Simulation summary

Sc₆Ni₁₆Si₇ in Fm3̄m / r²SCAN / volume per atom 13 A^3/atom